Relaxed structures from a DFT study of the reaction O-H* + Ni(dmap)2 → O-Ni(dmap)* + Hdmap (first ligand exchange; dmap = 1-dimethylamino-2-propoxo) on α-cristobalite SiO2(101) with 4.9 single silanols per nm²

They can include metastable forms and reference structures, such as a clean host or a free molecule. Learned potentials proposed many of the starting structures, and made any amorphous part.

A slab (C10H40N2NiO66Si32), relaxed in r2SCAN+rVV10 with the first 40 atoms held:
151
Lattice="12.8567 0 0 -2.0524 12.6918 0 0 0 27.5" pbc="T T F"
H 7.08 2.814 6
H 3.353 5.987 6
H -0.375 9.16 6
H 8.755 12.333 6
H 1.73 0.184 6.474
H 10.859 3.357 6.474
H 7.132 6.53 6.474
H 3.405 9.703 6.474
O 5.86 1.102 7.332
O 2.133 4.275 7.332
O 11.262 7.448 7.332
O 7.535 10.621 7.332
Si 6.589 2.542 7.355
Si 2.862 5.715 7.355
Si -0.866 8.888 7.355
Si 8.264 12.061 7.355
Si 2.254 0.295 7.843
O 9.267 0.518 7.773
Si 11.383 3.467 7.843
O 5.539 3.691 7.773
Si 7.656 6.64 7.843
O 1.812 6.864 7.773
Si 3.929 9.813 7.843
O 10.941 10.037 7.773
O 0 2.816 7.898
O 9.129 5.989 7.898
O 5.402 9.162 7.898
O 1.675 12.335 7.898
Si 5.232 0.017 8.345
O 2.383 1.84 8.29
Si 1.505 3.19 8.345
O 11.512 5.013 8.29
Si 10.634 6.363 8.345
O 7.785 8.186 8.29
Si 6.907 9.536 8.345
O 4.058 11.358 8.29
O 7.806 2.577 8.414
O 4.078 5.75 8.414
O 0.351 8.923 8.414
O 9.481 12.096 8.414
Si 9.109 1.719 8.848
Si 10.777 11.238 8.848
O 10.406 2.679 8.863
Si 5.377 4.895 8.856
O 6.682 5.845 8.864
Si 1.649 8.065 8.852
O 2.953 9.018 8.864
O -0.773 12.19 8.864
O 5.255 0.633 9.847
O 1.531 3.835 9.818
O 10.623 6.991 9.834
O 6.974 10.164 9.819
O 8.944 1.126 10.341
O 1.433 7.502 10.35
O 10.553 10.665 10.339
O 5.178 4.351 10.366
O 0.072 2.155 11.216
O 5.482 8.516 11.239
Si 6.284 9.924 11.246
Si 4.617 0.381 11.309
Si 0.86 3.571 11.254
O 9.188 5.364 11.323
Si 9.982 6.777 11.299
O 1.758 11.667 11.269
O 5.259 11.144 11.497
O -0.163 4.772 11.593
O 3.631 1.596 11.701
O 8.983 7.992 11.656
Si 9.41 1.345 11.873
Si 5.643 4.552 11.905
Si 1.93 7.683 11.88
Si 11.068 10.866 11.858
O -0.333 10.194 12.029
O 7.106 3.908 12.137
O 3.409 7.07 12.061
O 10.882 0.75 12.164
O 9.489 2.911 12.246
O -1.635 12.431 12.232
O 5.77 6.107 12.329
O 2.04 9.24 12.305
Si 12.44 1.115 12.367
O 2.016 3.569 12.376
Si 8.651 4.284 12.406
O 11.174 6.781 12.392
Si 4.936 7.49 12.376
O 7.422 9.954 12.39
Si 1.187 10.613 12.36
O 5.759 0.309 12.465
Si -0.379 5.894 12.742
Si 5.082 12.167 12.738
O 8.349 0.554 12.807
Si 3.338 2.743 12.817
O 0.904 6.875 12.835
Si 8.76 9.133 12.795
O 10.027 10.133 12.848
O 4.593 3.772 12.857
O -0.161 1.796 13.83
O 5.163 8.156 13.843
O 1.248 11.261 13.849
O 8.801 4.858 13.92
H 5.054 9.116 13.937
H 0.764 1.808 14.125
O 5 11.26 14.063
H 1.899 11.939 14.065
O 2.939 2.127 14.245
H 9.682 5.138 14.196
O -0.714 5.166 14.16
H 6.185 2.224 14.25
H -0.414 4.256 14.26
O 8.588 8.502 14.275
H 7.742 8.078 14.449
H 8.223 1.425 14.91
H 3.472 1.632 14.937
H 5.238 11.593 14.999
H 6.761 3.648 15.144
H 7.675 12.205 15.082
C 6.152 2.74 15.208
H 5.125 3.001 15.447
H 3.011 10.021 15.389
H 1.546 0.11 15.675
C 8.119 1.562 15.987
H 1.103 11.035 16.049
O 4.1 0.857 16.208
C 7.752 12.396 16.155
H 10.631 0.4 16.319
N 6.681 1.849 16.256
H 8.732 2.422 16.283
Ni 5.785 0.154 16.449
C 3.296 9.971 16.438
H 4.374 9.852 16.52
O 5.388 12.046 16.464
C 8.497 0.269 16.684
C 1.745 0.501 16.676
H 1.561 1.576 16.677
H 7.985 11.455 16.655
H 2.791 9.122 16.912
C 1.425 11.418 17.016
C 3.182 0.215 17.074
N 2.9 11.225 17.109
H 1.05 0.031 17.375
C 6.518 2.507 17.568
H 7.02 3.482 17.559
H 8.597 0.446 17.769
H 5.454 2.645 17.758
H 0.924 10.847 17.808
H 3.34 0.582 18.104
H 6.952 1.887 18.352
C 3.322 11.163 18.524
H 4.408 11.096 18.561
H 2.877 10.285 19.007
H 2.994 12.062 19.046

A slab (C10H40N2NiO66Si32), relaxed in r2SCAN+rVV10 with the first 40 atoms held:
151
Lattice="12.8567 0 0 -2.0524 12.6918 0 0 0 27.5" pbc="T T F"
H 7.08 2.814 6
H 3.353 5.987 6
H -0.375 9.16 6
H 8.755 12.333 6
H 1.73 0.184 6.474
H 10.859 3.357 6.474
H 7.132 6.53 6.474
H 3.405 9.703 6.474
O 5.86 1.102 7.332
O 2.133 4.275 7.332
O 11.262 7.448 7.332
O 7.535 10.621 7.332
Si 6.589 2.542 7.355
Si 2.862 5.715 7.355
Si -0.866 8.888 7.355
Si 8.264 12.061 7.355
Si 2.254 0.295 7.843
O 9.267 0.518 7.773
Si 11.383 3.467 7.843
O 5.539 3.691 7.773
Si 7.656 6.64 7.843
O 1.812 6.864 7.773
Si 3.929 9.813 7.843
O 10.941 10.037 7.773
O 0 2.816 7.898
O 9.129 5.989 7.898
O 5.402 9.162 7.898
O 1.675 12.335 7.898
Si 5.232 0.017 8.345
O 2.383 1.84 8.29
Si 1.505 3.19 8.345
O 11.512 5.013 8.29
Si 10.634 6.363 8.345
O 7.785 8.186 8.29
Si 6.907 9.536 8.345
O 4.058 11.358 8.29
O 7.806 2.577 8.414
O 4.078 5.75 8.414
O 0.351 8.923 8.414
O 9.481 12.096 8.414
Si 10.777 11.238 8.847
Si 9.107 1.721 8.85
O 10.408 2.677 8.863
Si 5.376 4.89 8.856
O 6.68 5.845 8.864
Si 1.65 8.07 8.858
O 2.957 9.016 8.863
O -0.775 12.191 8.865
O 5.276 0.619 9.837
O 1.53 3.827 9.826
O 10.665 6.996 9.827
O 6.922 10.166 9.829
O 10.544 10.66 10.335
O 8.927 1.156 10.351
O 5.174 4.312 10.353
O 1.443 7.556 10.379
O 0.09 2.131 11.225
O 9.186 5.32 11.208
O 5.474 8.482 11.231
Si 4.604 0.352 11.278
Si 0.871 3.55 11.267
Si 9.979 6.732 11.257
Si 6.25 9.906 11.27
O 1.752 11.637 11.253
O 3.587 1.576 11.567
O -0.154 4.749 11.616
O 8.957 7.931 11.596
O 5.232 11.109 11.616
Si 9.393 1.365 11.887
Si 5.633 4.504 11.896
Si 1.896 7.74 11.925
Si 11.037 10.843 11.863
O 10.865 0.758 12.143
O 7.117 3.915 12.132
O 3.37 7.124 12.146
O -0.356 10.203 12.057
O 9.504 2.93 12.28
O 5.723 6.066 12.288
O -1.687 12.402 12.269
O 5.75 0.366 12.42
Si 12.418 1.104 12.371
O 2.03 3.55 12.394
Si 8.66 4.301 12.361
O 11.127 6.724 12.399
Si 4.926 7.467 12.378
O 1.98 9.276 12.427
O 7.407 9.906 12.398
Si 1.152 10.68 12.43
Si 3.347 2.667 12.736
Si 8.731 9.051 12.747
O 8.338 0.586 12.82
O 4.602 3.687 12.842
Si -0.396 5.878 12.751
O 0.853 6.898 12.842
O 9.989 10.062 12.817
Si 5.051 12.235 12.772
O -0.194 1.8 13.829
O 8.875 5.023 13.813
O 5.118 8.159 13.834
O 1.269 11.526 13.787
H 3.215 0.922 14.105
O 3.023 1.876 14.123
H 0.717 1.749 14.155
H 9.775 4.977 14.162
O -0.708 5.157 14.182
H 8.656 7.378 14.227
H 6.012 8.27 14.181
O 8.444 8.317 14.173
O 4.985 11.569 14.243
H -0.416 4.242 14.274
H 4.541 10.726 14.39
H 2.717 8.167 14.698
H -1.271 10.517 14.706
H 1.076 11.236 14.777
H 0.523 8.766 14.873
H 5.302 0.263 15.425
H 2.142 6.708 15.548
C 2.614 7.69 15.667
C -1.417 10.443 15.783
C 0.422 8.72 15.96
H 10.648 9.712 15.963
H 3.601 7.596 16.112
H -1.75 11.414 16.15
H -0.204 7.854 16.208
O 0.891 11.005 16.211
C 4.898 0.47 16.414
H 3.817 0.567 16.36
N 1.787 8.548 16.532
C -0.122 10.046 16.459
H 5.082 12.051 16.462
H 6.684 10.242 16.664
H 5.331 1.4 16.799
Ni 2.527 10.319 16.769
O 4.149 9.624 17.175
N 3.177 12.044 17.315
H -0.293 9.981 17.546
C 4.656 11.909 17.455
C 6.421 10.144 17.72
H 1.297 6.928 17.804
C 1.712 7.941 17.877
C 4.955 10.494 17.92
H 6.598 9.111 18.024
H 5.036 12.689 18.128
H 2.717 7.908 18.29
H 7.073 10.795 18.309
H 1.074 8.544 18.521
H 1.466 12.315 18.495
C 2.546 12.288 18.628
H 4.945 0.554 19.036
H 4.725 10.409 19.001
H 2.809 11.488 19.318

A slab (C10H40N2NiO66Si32), relaxed in r2SCAN+rVV10 with the first 40 atoms held:
151
Lattice="12.8567 0 0 -2.0524 12.6918 0 0 0 27.5" pbc="T T F"
H 7.08 2.814 6
H 3.353 5.987 6
H -0.375 9.16 6
H 8.755 12.333 6
H 1.73 0.184 6.474
H 10.859 3.357 6.474
H 7.132 6.53 6.474
H 3.405 9.703 6.474
O 5.86 1.102 7.332
O 2.133 4.275 7.332
O 11.262 7.448 7.332
O 7.535 10.621 7.332
Si 6.589 2.542 7.355
Si 2.862 5.715 7.355
Si -0.866 8.888 7.355
Si 8.264 12.061 7.355
Si 2.254 0.294 7.843
O 9.266 0.518 7.774
Si 11.383 3.467 7.843
O 5.539 3.691 7.774
Si 7.656 6.64 7.843
O 1.812 6.864 7.774
Si 3.929 9.813 7.843
O 10.942 10.037 7.774
O 0 2.816 7.898
O 9.129 5.989 7.898
O 5.402 9.162 7.898
O 1.675 12.335 7.898
Si 5.232 0.017 8.345
O 2.383 1.84 8.29
Si 1.505 3.19 8.345
O 11.512 5.013 8.29
Si 10.634 6.363 8.345
O 7.785 8.186 8.29
Si 6.907 9.536 8.345
O 4.058 11.358 8.29
O 7.806 2.577 8.414
O 4.078 5.75 8.414
O 0.351 8.923 8.414
O 9.48 12.096 8.414
Si 9.107 1.718 8.848
Si 10.774 11.239 8.845
O 10.406 2.678 8.864
Si 5.377 4.894 8.857
O 6.682 5.844 8.865
Si 1.649 8.068 8.858
O 2.956 9.017 8.864
O -0.773 12.186 8.866
O 5.294 0.632 9.837
O 1.546 3.815 9.832
O 10.632 6.986 9.836
O 6.96 10.163 9.821
O 8.933 1.125 10.339
O 10.508 10.673 10.331
O 5.173 4.351 10.367
O 1.436 7.543 10.373
O 0.072 2.124 11.203
O 1.785 11.644 11.229
Si 4.642 0.36 11.284
Si 0.88 3.53 11.268
O 9.195 5.338 11.296
Si 9.991 6.751 11.298
O 5.509 8.49 11.254
Si 6.293 9.91 11.26
O 5.257 11.113 11.545
O 3.626 1.57 11.614
O -0.128 4.739 11.621
O 8.992 7.961 11.669
Si 11.061 10.848 11.837
Si 9.402 1.331 11.872
Si 5.634 4.53 11.909
Si 1.92 7.71 11.912
O -0.331 10.187 11.924
O 10.875 0.726 12.143
O 7.106 3.902 12.131
O 3.402 7.106 12.086
O -1.636 12.408 12.246
O 9.489 2.896 12.254
Si 1.164 10.633 12.336
O 5.774 0.327 12.443
Si 12.429 1.09 12.352
O 2.016 3.474 12.415
Si 8.654 4.272 12.393
O 5.736 6.079 12.36
O 11.176 6.73 12.398
Si 4.941 7.484 12.397
O 2.008 9.257 12.395
O 7.449 9.944 12.385
O 8.352 0.543 12.814
Si 3.366 2.656 12.792
O 4.591 3.718 12.847
Si -0.363 5.867 12.76
O 0.901 6.872 12.849
Si 8.775 9.11 12.799
O 10.055 10.095 12.847
Si 5.073 12.166 12.763
O -0.189 1.782 13.817
O 1.208 11.351 13.796
H 1.116 12.314 13.834
O 8.809 4.871 13.897
O 5.192 8.147 13.862
H 5.046 9.1 13.973
H 0.735 1.804 14.104
O 4.988 11.294 14.108
O 3.065 1.856 14.157
H -0.443 4.207 14.246
O -0.675 5.141 14.185
H 9.687 5.167 14.165
H 6.22 2.423 14.293
O 8.592 8.489 14.282
H 7.728 8.105 14.464
H 8.205 1.529 14.901
H 3.563 1.72 15.042
H 5.143 11.687 15.035
H 6.879 3.852 15.122
H 7.558 12.222 15.079
C 6.234 2.974 15.231
H 2.741 10.465 15.401
H 5.224 3.284 15.486
H 1.428 0.822 16.01
C 8.15 1.69 15.978
H 0.942 11.663 16.094
H 8.84 2.501 16.24
C 7.649 12.41 16.151
H 10.576 0.353 16.314
N 6.749 2.093 16.292
O 4.116 1.369 16.435
C 3.011 10.347 16.447
Ni 5.736 0.479 16.537
H 4.071 10.121 16.533
O 5.263 12.236 16.48
C 8.442 0.379 16.683
H 7.814 11.456 16.653
H 2.423 9.535 16.891
C 1.753 1.189 16.985
H 1.696 2.278 16.985
C 1.283 11.935 17.093
N 2.733 11.607 17.166
C 3.174 0.74 17.282
H 7.256 3.741 17.519
C 6.687 2.806 17.584
H 1.063 0.806 17.738
H 8.563 0.56 17.765
H 5.645 3.024 17.81
H 0.728 11.339 17.828
H 3.405 1.006 18.328
H 7.109 2.182 18.372
H 4.235 11.286 18.59
C 3.16 11.456 18.573
H 2.64 10.605 19.029
H 2.926 12.361 19.132

A slab (H16O64Si32), relaxed in r2SCAN+rVV10 with the first 40 atoms held:
112
Lattice="12.8567 0 0 -2.0524 12.6918 0 0 0 27.5" pbc="T T F"
H 7.08 2.814 6
H 3.353 5.987 6
H -0.375 9.16 6
H 8.755 12.333 6
H 1.73 0.184 6.474
H 10.859 3.357 6.474
H 7.132 6.53 6.474
H 3.405 9.703 6.474
O 5.86 1.102 7.332
O 2.133 4.275 7.332
O 11.262 7.448 7.332
O 7.535 10.621 7.332
Si 6.589 2.542 7.355
Si 2.862 5.715 7.355
Si -0.866 8.888 7.355
Si 8.264 12.061 7.355
Si 2.254 0.294 7.843
O 9.266 0.518 7.774
Si 11.383 3.467 7.843
O 5.539 3.691 7.774
Si 7.656 6.64 7.843
O 1.812 6.864 7.774
Si 3.929 9.813 7.843
O 10.942 10.037 7.774
O 0 2.816 7.898
O 9.129 5.989 7.898
O 5.402 9.162 7.898
O 1.675 12.335 7.898
Si 5.232 0.017 8.345
O 2.383 1.84 8.29
Si 1.505 3.19 8.345
O 11.512 5.013 8.29
Si 10.634 6.363 8.345
O 7.785 8.186 8.29
Si 6.907 9.536 8.345
O 4.058 11.358 8.29
O 7.806 2.577 8.414
O 4.078 5.75 8.414
O 0.351 8.923 8.414
O 9.48 12.096 8.414
Si 9.106 1.719 8.848
Si 10.777 11.239 8.848
O 10.408 2.674 8.865
Si 5.377 4.894 8.853
O 6.681 5.847 8.865
Si 1.648 8.066 8.856
O 2.954 9.017 8.865
O -0.773 12.19 8.865
O 5.269 0.628 9.841
O 1.554 3.824 9.827
O 10.647 7.002 9.826
O 6.941 10.166 9.827
O 8.914 1.135 10.341
O 10.543 10.679 10.341
O 5.185 4.327 10.355
O 1.433 7.509 10.357
O 0.142 2.101 11.206
Si 4.654 0.349 11.302
Si 0.904 3.529 11.268
O 9.248 5.33 11.277
Si 10.023 6.752 11.292
O 5.508 8.497 11.268
Si 6.31 9.904 11.283
O 1.826 11.623 11.297
O -0.132 4.706 11.633
O 5.284 11.107 11.624
O 3.614 1.538 11.658
O 9.009 7.947 11.666
Si 9.445 1.343 11.855
Si 5.705 4.516 11.878
Si 1.949 7.653 11.887
O -0.29 10.176 11.948
Si 11.102 10.834 11.85
O 10.913 0.701 12.047
O 3.432 7.034 12.023
O 7.17 3.877 12.07
O 9.57 2.903 12.236
Si 12.452 1.069 12.333
O 5.807 6.069 12.303
O -1.599 12.393 12.277
O 5.821 0.375 12.423
O 2.067 3.515 12.396
Si 8.707 4.265 12.376
O 11.219 6.747 12.378
Si 4.957 7.439 12.369
O 2.057 9.197 12.36
O 7.478 9.923 12.394
Si 1.216 10.575 12.381
O 8.415 0.572 12.836
Si 3.417 2.703 12.756
O 4.669 3.715 12.839
Si -0.35 5.852 12.762
O 0.944 6.818 12.841
Si 8.808 9.09 12.805
O 10.084 10.08 12.844
Si 5.117 12.236 12.767
O -0.247 1.779 13.799
O 8.817 4.875 13.872
O 5.175 8.039 13.863
O 1.309 11.192 13.875
H 4.901 8.945 14.048
H 1.184 12.136 14.007
H 0.598 1.644 14.241
O 3.193 1.949 14.194
O -0.689 5.14 14.185
H 9.691 5.114 14.202
O 4.977 11.44 14.178
H -0.479 4.203 14.258
O 8.654 8.469 14.287
H 7.85 7.974 14.468
H 3.609 2.336 14.967
H 5.313 11.854 14.975

A slab (C5H27NNiO65Si32), relaxed in r2SCAN+rVV10 with the first 40 atoms held:
131
Lattice="12.8567 0 0 -2.0524 12.6918 0 0 0 27.5" pbc="T T F"
H 7.08 2.814 6
H 3.353 5.987 6
H -0.375 9.16 6
H 8.755 12.333 6
H 1.73 0.184 6.474
H 10.859 3.357 6.474
H 7.132 6.53 6.474
H 3.405 9.703 6.474
O 5.86 1.102 7.332
O 2.133 4.275 7.332
O 11.262 7.448 7.332
O 7.535 10.621 7.332
Si 6.589 2.542 7.355
Si 2.862 5.715 7.355
Si -0.866 8.888 7.355
Si 8.264 12.061 7.355
Si 2.254 0.295 7.843
O 9.267 0.518 7.773
Si 11.383 3.467 7.843
O 5.539 3.691 7.773
Si 7.656 6.64 7.843
O 1.812 6.864 7.773
Si 3.929 9.813 7.843
O 10.941 10.037 7.773
O 0 2.816 7.898
O 9.129 5.989 7.898
O 5.402 9.162 7.898
O 1.675 12.335 7.898
Si 5.232 0.017 8.345
O 2.383 1.84 8.29
Si 1.505 3.19 8.345
O 11.512 5.013 8.29
Si 10.634 6.363 8.345
O 7.785 8.186 8.29
Si 6.907 9.536 8.345
O 4.058 11.358 8.29
O 7.806 2.577 8.414
O 4.078 5.75 8.414
O 0.351 8.923 8.414
O 9.481 12.096 8.414
Si 9.109 1.721 8.85
Si 10.773 11.238 8.844
O 10.406 2.681 8.86
Si 5.377 4.89 8.855
O 6.678 5.847 8.863
Si 1.65 8.068 8.857
O 2.955 9.019 8.865
O -0.773 12.184 8.867
O 5.307 0.63 9.83
O 1.539 3.825 9.826
O 10.659 7.002 9.825
O 6.897 10.153 9.839
O 5.184 4.303 10.348
O 10.503 10.657 10.326
O 8.959 1.15 10.351
O 1.439 7.556 10.378
O 0.052 2.169 11.224
O 9.122 5.379 11.212
O 1.722 11.715 11.232
Si 4.602 0.425 11.258
Si 0.871 3.569 11.268
Si 9.961 6.765 11.253
O 5.447 8.549 11.342
Si 6.251 9.957 11.305
O 3.597 1.654 11.5
O -0.131 4.797 11.591
O 8.972 7.992 11.587
O 5.276 11.196 11.644
Si 11.013 10.865 11.842
Si 9.408 1.407 11.886
Si 5.611 4.515 11.896
Si 1.886 7.744 11.925
O -0.37 10.22 11.974
O 10.867 0.799 12.209
O 9.514 2.985 12.223
O 7.095 3.928 12.172
O 3.349 7.124 12.16
O -1.682 12.424 12.214
O 5.704 6.085 12.257
Si 1.13 10.677 12.308
O 5.716 0.399 12.432
Si 12.434 1.13 12.38
O 2.004 3.539 12.416
Si 8.641 4.333 12.358
O 11.105 6.728 12.397
Si 4.9 7.475 12.432
O 1.98 9.308 12.371
O 7.431 9.96 12.412
Si -0.406 5.9 12.742
O 8.321 0.682 12.824
Si 3.327 2.649 12.765
O 4.571 3.711 12.837
Si 8.744 9.089 12.759
O 10.01 10.095 12.846
Si 5.048 12.31 12.807
O 0.823 6.947 12.851
O -0.091 1.779 13.839
O 8.88 5.02 13.824
O 1.188 11.456 13.774
O 5.05 8.051 13.938
H 0.851 1.738 14.081
O 3.047 1.808 14.09
H 9.796 5.001 14.135
O -0.727 5.15 14.155
H 8.651 7.4 14.221
O 8.459 8.343 14.175
H 5.904 8.406 14.207
H -0.374 4.259 14.261
O 4.961 11.666 14.273
H 1.534 10.915 14.519
H 4.09 11.542 14.726
Ni 3.948 0.363 14.841
H 6.23 2.237 14.894
H 4.846 3.31 15.17
C 5.52 2.599 15.636
O 2.678 11.607 15.645
N 4.745 1.46 16.175
H 6.613 0.535 16.416
H 2.971 2.547 16.414
H 6.062 3.082 16.456
H 4.91 10.843 16.911
C 5.667 0.577 16.961
C 3.656 1.974 17.035
C 3.023 11.878 16.99
H 3.545 9.844 17.43
H 3.124 1.143 17.492
C 3.994 10.834 17.506
H 2.114 11.866 17.613
H 4.08 2.611 17.818
H 5.838 1.019 17.948
H 4.247 11.02 18.551

A slab (C5H27NNiO65Si32), relaxed in r2SCAN+rVV10 with the first 40 atoms held:
131
Lattice="12.8567 0 0 -2.0524 12.6918 0 0 0 27.5" pbc="T T F"
H 7.08 2.814 6
H 3.353 5.987 6
H -0.375 9.16 6
H 8.755 12.333 6
H 1.73 0.184 6.474
H 10.859 3.357 6.474
H 7.132 6.53 6.474
H 3.405 9.703 6.474
O 5.86 1.102 7.332
O 2.133 4.275 7.332
O 11.262 7.448 7.332
O 7.535 10.621 7.332
Si 6.589 2.542 7.355
Si 2.862 5.715 7.355
Si -0.866 8.888 7.355
Si 8.264 12.061 7.355
Si 2.254 0.295 7.843
O 9.267 0.518 7.773
Si 11.383 3.467 7.843
O 5.539 3.691 7.773
Si 7.656 6.64 7.843
O 1.812 6.864 7.773
Si 3.929 9.813 7.843
O 10.941 10.037 7.773
O 0 2.816 7.898
O 9.129 5.989 7.898
O 5.402 9.162 7.898
O 1.675 12.335 7.898
Si 5.232 0.017 8.345
O 2.383 1.84 8.29
Si 1.505 3.19 8.345
O 11.512 5.013 8.29
Si 10.634 6.363 8.345
O 7.785 8.186 8.29
Si 6.907 9.536 8.345
O 4.058 11.358 8.29
O 7.806 2.577 8.414
O 4.078 5.75 8.414
O 0.351 8.923 8.414
O 9.481 12.096 8.414
Si 9.109 1.721 8.849
Si 10.774 11.238 8.845
O 10.406 2.681 8.86
Si 5.377 4.89 8.855
O 6.678 5.847 8.862
Si 1.65 8.068 8.857
O 2.954 9.019 8.865
O -0.773 12.184 8.867
O 5.302 0.628 9.833
O 1.538 3.825 9.826
O 10.66 7.003 9.824
O 6.898 10.155 9.838
O 5.187 4.303 10.347
O 10.506 10.658 10.327
O 8.958 1.149 10.351
O 1.44 7.548 10.375
O 0.056 2.166 11.224
O 9.126 5.38 11.213
O 1.718 11.713 11.236
Si 4.598 0.423 11.262
Si 0.871 3.569 11.268
Si 9.962 6.766 11.253
O 5.445 8.553 11.339
Si 6.25 9.959 11.303
O 3.597 1.655 11.51
O -0.136 4.793 11.59
O 8.972 7.993 11.587
O 5.276 11.199 11.639
Si 11.015 10.863 11.845
Si 9.408 1.407 11.885
Si 5.617 4.519 11.893
Si 1.89 7.735 11.92
O -0.369 10.217 11.98
O 10.867 0.796 12.205
O 9.517 2.984 12.222
O 7.099 3.928 12.171
O 3.354 7.116 12.154
O -1.681 12.423 12.22
O 5.715 6.089 12.25
Si 1.135 10.669 12.312
O 5.711 0.394 12.44
Si 12.433 1.128 12.379
O 2.003 3.543 12.415
Si 8.644 4.333 12.357
O 11.107 6.731 12.396
Si 4.902 7.475 12.428
O 1.985 9.3 12.362
O 7.43 9.963 12.41
Si -0.406 5.898 12.741
O 8.318 0.685 12.823
Si 3.33 2.66 12.768
O 4.574 3.722 12.836
O 0.828 6.939 12.849
Si 8.742 9.09 12.758
O 10.01 10.095 12.847
Si 5.048 12.31 12.805
O -0.099 1.782 13.839
O 8.883 5.018 13.824
O 1.206 11.439 13.779
O 5.05 8.05 13.934
H 0.841 1.747 14.085
O 3.063 1.832 14.101
H 9.8 4.999 14.135
O -0.731 5.15 14.154
H 8.653 7.403 14.224
O 8.453 8.345 14.173
H 5.905 8.397 14.208
H -0.378 4.259 14.262
O 4.969 11.661 14.27
H 1.564 10.909 14.524
H 4.102 11.539 14.729
Ni 3.976 0.394 14.853
H 6.282 2.286 14.915
H 4.891 3.347 15.192
C 5.572 2.645 15.66
O 2.696 11.629 15.67
N 4.81 1.504 16.206
H 6.67 0.56 16.397
H 3.042 2.592 16.476
H 6.115 3.139 16.472
H 4.967 10.868 16.883
C 5.736 0.607 16.961
C 3.084 11.908 17.002
C 3.733 2.01 17.082
H 3.613 9.876 17.44
H 3.202 1.175 17.535
C 4.066 10.865 17.499
H 2.193 11.901 17.65
H 4.163 2.638 17.87
H 5.936 1.035 17.95
H 4.345 11.056 18.537

A slab (C5H27NNiO65Si32, net moment 2 μB), relaxed in r2SCAN+rVV10 with the first 40 atoms held:
131
Lattice="12.8567 0 0 -2.0524 12.6918 0 0 0 27.5" pbc="T T F"
H 7.08 2.814 6
H 3.353 5.987 6
H -0.375 9.16 6
H 8.755 12.333 6
H 1.73 0.184 6.474
H 10.859 3.357 6.474
H 7.132 6.53 6.474
H 3.405 9.703 6.474
O 5.86 1.102 7.332
O 2.133 4.275 7.332
O 11.262 7.448 7.332
O 7.535 10.621 7.332
Si 6.589 2.542 7.355
Si 2.862 5.715 7.355
Si -0.866 8.888 7.355
Si 8.264 12.061 7.355
Si 2.254 0.295 7.843
O 9.267 0.518 7.773
Si 11.383 3.467 7.843
O 5.539 3.691 7.773
Si 7.656 6.64 7.843
O 1.812 6.864 7.773
Si 3.929 9.813 7.843
O 10.941 10.037 7.773
O 0 2.816 7.898
O 9.129 5.989 7.898
O 5.402 9.162 7.898
O 1.675 12.335 7.898
Si 5.232 0.017 8.345
O 2.383 1.84 8.29
Si 1.505 3.19 8.345
O 11.512 5.013 8.29
Si 10.634 6.363 8.345
O 7.785 8.186 8.29
Si 6.907 9.536 8.345
O 4.058 11.358 8.29
O 7.806 2.577 8.414
O 4.078 5.75 8.414
O 0.351 8.923 8.414
O 9.481 12.096 8.414
Si 9.109 1.722 8.849
Si 10.775 11.238 8.847
O 10.407 2.681 8.862
Si 5.378 4.892 8.851
O 6.679 5.849 8.862
Si 1.649 8.066 8.854
O 2.953 9.019 8.865
O -0.773 12.186 8.866
O 5.281 0.623 9.84
O 1.537 3.823 9.827
O 10.658 7.006 9.823
O 6.906 10.159 9.834
O 8.95 1.152 10.35
O 5.197 4.303 10.342
O 10.524 10.661 10.333
O 1.438 7.521 10.362
O 0.061 2.16 11.225
O 9.137 5.381 11.219
Si 4.58 0.425 11.276
Si 0.865 3.568 11.267
Si 9.966 6.772 11.254
O 5.429 8.572 11.326
Si 6.249 9.968 11.294
O 1.703 11.716 11.264
O 3.599 1.67 11.547
O -0.152 4.785 11.587
O 8.971 7.995 11.588
O 5.279 11.218 11.615
Si 9.405 1.406 11.883
Si 5.635 4.543 11.882
Si 1.901 7.708 11.903
Si 11.028 10.861 11.855
O -0.362 10.21 12.012
O 3.366 7.086 12.13
O 10.863 0.786 12.191
O 9.521 2.981 12.224
O 7.107 3.933 12.172
O 5.755 6.116 12.219
O -1.678 12.422 12.235
O 2.005 9.273 12.324
Si 1.153 10.642 12.337
Si 12.427 1.123 12.377
O 1.994 3.557 12.42
Si 8.654 4.333 12.362
O 11.115 6.743 12.393
Si 4.906 7.479 12.408
O 7.422 9.965 12.408
O 5.703 0.398 12.453
Si -0.407 5.895 12.736
O 8.314 0.688 12.826
Si 3.341 2.712 12.781
O 4.575 3.781 12.828
O 0.842 6.918 12.841
Si 8.737 9.094 12.757
O 10.005 10.098 12.846
Si 5.046 12.311 12.791
O -0.137 1.789 13.839
O 8.893 5.011 13.831
O 1.275 11.38 13.799
O 5.039 8.047 13.918
H 0.793 1.762 14.112
O 3.134 1.93 14.149
H 9.811 4.997 14.139
O -0.743 5.152 14.15
H 8.659 7.416 14.233
H 5.893 8.391 14.201
O 8.441 8.353 14.172
O 4.967 11.627 14.243
H -0.385 4.265 14.268
H 1.619 10.882 14.558
H 4.116 11.55 14.725
H 6.65 2.372 14.844
Ni 4.133 0.569 14.913
H 5.324 3.506 15.137
C 6 2.799 15.609
O 2.741 11.799 15.817
N 5.217 1.729 16.246
H 6.977 0.61 16.272
H 6.616 3.32 16.352
H 3.558 2.945 16.626
H 5.117 10.912 16.758
C 6.107 0.754 16.917
C 3.345 12.104 17.062
C 4.245 2.31 17.183
H 3.781 10.056 17.541
C 4.307 11.008 17.482
H 3.676 1.516 17.668
H 2.55 12.184 17.82
H 6.45 1.15 17.882
H 4.756 2.902 17.952
H 4.737 11.225 18.463
